Computed values

Within MS-PBEl, triclinic Al<sub>3</sub>GaSe<sub>2</sub>S<sub>2</sub>Te<sub>2</sub> (space group P1) is found to have an onset of strong absorption (10 per μm) of 3.379 eV, a reflectance at 589 nm of 20.76 %, a refractive index at 589 nm of 2.674, an extinction coefficient at 589 nm of 0.000, a refractive index at 193 nm of 2.116 and an extinction coefficient at 193 nm of 1.986.
Within evGW0@r2SCAN, triclinic IrRh<sub>3</sub>P<sub>8</sub> (space group P1) is found to have an onset of strong absorption (10 per μm) of 1.930 eV, a reflectance at 589 nm of 43.68 %, a refractive index at 589 nm of 4.787, an extinction coefficient at 589 nm of 0.713, a refractive index at 193 nm of 2.013 and an extinction coefficient at 193 nm of 2.557.
β-cristobalite SiO<sub>2</sub> (space group I-42d) was studied in r²SCAN, where its onset of strong absorption (10 per μm) equals 8.476 eV, its reflectance at 589 nm equals 3.578 %, its refractive index at 589 nm equals 1.467, its extinction coefficient at 589 nm equals 0.000, its refractive index at 193 nm equals 1.581 and its extinction coefficient at 193 nm equals 0.000. As measured, SiO2 (quartz, P3121) has a refractive index of 1.553 (at 589.3 nm, 293 K).
Within HSE06, tetragonal Ag<sub>4</sub>CuAuV<sub>2</sub>Te<sub>8</sub> (space group I-4m2) is found to have an onset of strong absorption (10 per μm) of 2.021 eV, a reflectance at 589 nm of 40.42 %, a refractive index at 589 nm of 4.292, an extinction coefficient at 589 nm of 0.901, a refractive index at 193 nm of 2.111 and an extinction coefficient at 193 nm of 1.313.
Within r²SCAN, Al3GaC3 (space group Pm) is found to have an onset of strong absorption (10 per μm) of 3.632 eV, a reflectance at 589 nm of 24.61 %, a refractive index at 589 nm of 2.969, an extinction coefficient at 589 nm of 0.005, a refractive index at 193 nm of 2.377 and an extinction coefficient at 193 nm of 2.113.
triclinic Zn<sub>4</sub>AsP<sub>7</sub> (space group P1) was studied in r²SCAN, where its onset of strong absorption (10 per μm) equals 2.469 eV, its reflectance at 589 nm equals 32.81 %, its refractive index at 589 nm equals 3.677, its extinction coefficient at 589 nm equals 0.125, its refractive index at 193 nm equals 1.861 and its extinction coefficient at 193 nm equals 2.654.
Within r²SCAN, orthorhombic FeOs<sub>3</sub>In<sub>12</sub> (space group Amm2) is found to have an onset of strong absorption (10 per μm) of 1.031 eV, a reflectance at 589 nm of 46.33 %, a refractive index at 589 nm of 4.729, an extinction coefficient at 589 nm of 1.557, a refractive index at 193 nm of 0.950 and an extinction coefficient at 193 nm of 2.516.
Within TASK, orthorhombic NbO<sub>2</sub>I (space group Pnma) is found to have an onset of strong absorption (10 per μm) of 2.874 eV, a reflectance at 589 nm of 17.92 %, a refractive index at 589 nm of 2.435, an extinction coefficient at 589 nm of 0.261, a refractive index at 193 nm of 1.974 and an extinction coefficient at 193 nm of 1.368.
Within rev-vdW-DF2, montroydite (HgO) (space group Pnma) is found to have an onset of strong absorption (10 per μm) of 2.455 eV, a reflectance at 589 nm of 23.87 %, a refractive index at 589 nm of 2.885, an extinction coefficient at 589 nm of 0.258, a refractive index at 193 nm of 2.059 and an extinction coefficient at 193 nm of 1.195. Experimentally, it has a refractive index of 2.5 (montroydite, orthorhombic, at 589 nm, single value).
Within rSCAN, monoclinic SnPtS<sub>2</sub>Se<sub>2</sub> (space group C2/m) is found to have an onset of strong absorption (10 per μm) of 1.654 eV, a reflectance at 589 nm of 39.57 %, a refractive index at 589 nm of 4.100, an extinction coefficient at 589 nm of 1.062, a refractive index at 193 nm of 2.095 and an extinction coefficient at 193 nm of 1.926.
Within PBEsol, CsCuTiSe3 (space group P21/m) is found to have an onset of strong absorption (10 per μm) of 1.170 eV, a reflectance at 589 nm of 34.51 %, a refractive index at 589 nm of 2.975, an extinction coefficient at 589 nm of 1.540, a refractive index at 193 nm of 1.784 and an extinction coefficient at 193 nm of 1.600.
GaGeS3 (space group P-31m) was studied in r2SCAN+D3(BJ), where its onset of strong absorption (10 per μm) equals 2.401 eV, its reflectance at 589 nm equals 29.13 %, its refractive index at 589 nm equals 3.345, its extinction coefficient at 589 nm equals 0.012, its refractive index at 193 nm equals 2.522 and its extinction coefficient at 193 nm equals 1.962.
Within LC-ωPBE, monoclinic HfZrS<sub>4</sub> (space group C2/c) is found to have an onset of strong absorption (10 per μm) of 7.472 eV, a reflectance at 589 nm of 13.91 %, a refractive index at 589 nm of 2.190, an extinction coefficient at 589 nm of 0.000, a refractive index at 193 nm of 2.697 and an extinction coefficient at 193 nm of 0.000.
monoclinic Zn<sub>8</sub>S<sub>6</sub>TeSe (space group Pm) was studied in HSE06, where its onset of strong absorption (10 per μm) equals 3.985 eV, its reflectance at 589 nm equals 19.83 %, its refractive index at 589 nm equals 2.605, its extinction coefficient at 589 nm equals 0.015, its refractive index at 193 nm equals 3.402 and its extinction coefficient at 193 nm equals 1.626.
monoclinic Au<sub>2</sub>GeO<sub>3</sub> (space group Cc) was studied in r²SCAN, where its onset of strong absorption (10 per μm) equals 2.919 eV, its reflectance at 589 nm equals 19.34 %, its refractive index at 589 nm equals 2.561, its extinction coefficient at 589 nm equals 0.141, its refractive index at 193 nm equals 1.898 and its extinction coefficient at 193 nm equals 1.183.
Within PBEsol, cubic Sb<sub>4</sub>SiSe<sub>8</sub> (space group F-43m) is found to have an onset of strong absorption (10 per μm) of 1.383 eV, a reflectance at 589 nm of 45.73 %, a refractive index at 589 nm of 4.878, an extinction coefficient at 589 nm of 1.186, a refractive index at 193 nm of 1.114 and an extinction coefficient at 193 nm of 1.898.
Na2TlNbO4 (space group I-42m) was studied in PBEsol, where its onset of strong absorption (10 per μm) equals 3.623 eV, its reflectance at 589 nm equals 14.15 %, its refractive index at 589 nm equals 2.206, its extinction coefficient at 589 nm equals 0.000, its refractive index at 193 nm equals 2.082 and its extinction coefficient at 193 nm equals 1.053.
Within PBEsol, InTaO4 (space group I41md) is found to have an onset of strong absorption (10 per μm) of 3.960 eV, a reflectance at 589 nm of 17.48 %, a refractive index at 589 nm of 2.437, an extinction coefficient at 589 nm of 0.000 and a refractive index at 193 nm of 1.647.
triclinic Co<sub>3</sub>RhAs<sub>4</sub>P<sub>4</sub> (space group P1) was studied in optPBE-vdW, where its onset of strong absorption (10 per μm) equals 0.958 eV, its reflectance at 589 nm equals 50.78 %, its refractive index at 589 nm equals 5.282, its extinction coefficient at 589 nm equals 1.862, its refractive index at 193 nm equals 1.430 and its extinction coefficient at 193 nm equals 2.575.
Ag2SiSTe2 (space group Cmc21) was studied in MS-B86bl, where its onset of strong absorption (10 per μm) equals 1.562 eV, its reflectance at 589 nm equals 29.43 %, its refractive index at 589 nm equals 3.114, its extinction coefficient at 589 nm equals 0.851, its refractive index at 193 nm equals 1.835 and its extinction coefficient at 193 nm equals 1.856.
The Zn<sub>Cd</sub> defect in rhombohedral NiCdF<sub>6</sub> (space group R-3) (substitution level 1/4) was studied in vdW-DF2, where its onset of strong absorption (10 per μm) equals 1.667 eV, its reflectance at 589 nm equals 25.62 %, its refractive index at 589 nm equals 2.342, its extinction coefficient at 589 nm equals 1.194, its refractive index at 193 nm equals 1.246 and its extinction coefficient at 193 nm equals 0.407.
Within GW (G₀W₀@HSE06), Bi2SiO5 (space group Cmc21) is found to have an onset of strong absorption (10 per μm) of 5.836 eV, a reflectance at 589 nm of 12.39 %, a refractive index at 589 nm of 2.087, an extinction coefficient at 589 nm of 0.000, a refractive index at 193 nm of 3.344 and an extinction coefficient at 193 nm of 0.986.
Within PBEsol, zircon-type LuVO<sub>4</sub> (space group I4<sub>1</sub>/amd) is found to have an onset of strong absorption (10 per μm) of 3.616 eV, a reflectance at 589 nm of 17.48 %, a refractive index at 589 nm of 2.437, an extinction coefficient at 589 nm of 0.000, a refractive index at 193 nm of 2.267 and an extinction coefficient at 193 nm of 1.491.
Ag3TeSeS2F (space group Cm) was studied in M06-HF, where its onset of strong absorption (10 per μm) equals 7.668 eV, its reflectance at 589 nm equals 10.47 %, its refractive index at 589 nm equals 1.957, its extinction coefficient at 589 nm equals 0.000, its refractive index at 193 nm equals 2.314 and its extinction coefficient at 193 nm equals 0.000.
The Sn<sub>Si</sub> defect in 2H-SiC (space group P6<sub>3</sub>mc) (substitution level 1/24) was studied in r²SCAN, where its onset of strong absorption (10 per μm) equals 5.205 eV, its reflectance at 589 nm equals 20.71 %, its refractive index at 589 nm equals 2.670, its extinction coefficient at 589 nm equals 0.000, its refractive index at 193 nm equals 4.283 and its extinction coefficient at 193 nm equals 1.528.
monoclinic Ba<sub>4</sub>ZnCdAs<sub>2</sub>Sb<sub>2</sub> (space group Cm) was studied in M06-HF, where its onset of strong absorption (10 per μm) equals 5.012 eV, its reflectance at 589 nm equals 19.20 %, its refractive index at 589 nm equals 2.560, its extinction coefficient at 589 nm equals 0.000, its refractive index at 193 nm equals 3.923 and its extinction coefficient at 193 nm equals 1.606.
Within MN12-SX, Mg4Ag2InGaS8 (space group Amm2) is found to have an onset of strong absorption (10 per μm) of 3.906 eV, a reflectance at 589 nm of 15.32 %, a refractive index at 589 nm of 2.286, an extinction coefficient at 589 nm of 0.000, a refractive index at 193 nm of 2.557 and an extinction coefficient at 193 nm of 1.010.
Within GW (G₀W₀@HSE06), monoclinic GaIn<sub>2</sub>N<sub>3</sub> (space group Cc) is found to have an onset of strong absorption (10 per μm) of 2.447 eV, a reflectance at 589 nm of 19.40 %, a refractive index at 589 nm of 2.518, an extinction coefficient at 589 nm of 0.346, a refractive index at 193 nm of 2.500 and an extinction coefficient at 193 nm of 1.047.
Within HSE06, rhombohedral Rh<sub>4</sub>P<sub>4</sub>SeS<sub>3</sub> (space group R3) is found to have an onset of strong absorption (10 per μm) of 2.620 eV, a reflectance at 589 nm of 36.96 %, a refractive index at 589 nm of 4.101, an extinction coefficient at 589 nm of 0.000, a refractive index at 193 nm of 2.067 and an extinction coefficient at 193 nm of 2.128.
orthorhombic PbGe<sub>2</sub>Si<sub>5</sub> (space group Fmm2) was studied in optB88-vdW, where its onset of strong absorption (10 per μm) equals 1.410 eV, its reflectance at 589 nm equals 48.19 %, its refractive index at 589 nm equals 4.712, its extinction coefficient at 589 nm equals 1.937, its refractive index at 193 nm equals 0.771 and its extinction coefficient at 193 nm equals 2.375.
tetragonal SrTe<sub>3</sub> (space group P-42<sub>1</sub>m) was studied in HSE06, where its onset of strong absorption (10 per μm) equals 2.036 eV, its reflectance at 589 nm equals 41.70 %, its refractive index at 589 nm equals 4.555, its extinction coefficient at 589 nm equals 0.628, its refractive index at 193 nm equals 1.519 and its extinction coefficient at 193 nm equals 1.887.
Within r²SCAN, triclinic Au<sub>4</sub>SiGeO<sub>6</sub> (space group P1) is found to have an onset of strong absorption (10 per μm) of 3.011 eV, a reflectance at 589 nm of 18.66 %, a refractive index at 589 nm of 2.515, an extinction coefficient at 589 nm of 0.107, a refractive index at 193 nm of 1.936 and an extinction coefficient at 193 nm of 1.083.